1. tungsten bronze Nb$_{5}$LaK$_{2}$O$_{15}$: HSE06 calculated minimum vertical gap between the valence and conduction bands 3.70 eV, calculated band-gap energy (incl. SOC) 3.34 eV